Calculated properties

cubic aluminum arsenide, ε_[110] = -1.2%, uniaxial | PBEsol | mass per unit volume 3.706 g/cc | mean nearest-neighbour distance 2.453 angstrom | shortest As–X distance (X in the first shell) 2.453 angstrom | distance from arsenic to the furthest atom in its first coordination sphere 2.461 angstrom | mean transverse normal strain 0.308 %; vs observed: unstrained AlAs (zincblende, F-43m): density 3.7 g/cm³ (298 K)
Be4Te3S [P-43m] | PBEsol | mass per unit volume 4.694 g/cc | mean nearest-neighbour distance 2.263 angstrom | lattice parameter a 5.423 angstrom | average distance between Te and its 4 nearest neighbours 2.412 angstrom | average distance between S and its 4 nearest neighbours 2.174 angstrom